Calculated properties

rhombohedral barium titanate in No. 160, Gd$_\text{Ba}$ center / r2SCAN (remark: this charge state isn't settled) / d$_{min}$(Gd–O), q = 0: 2.34 Å / displacement of Gd from the lattice site in charge state 0: 0.40 Å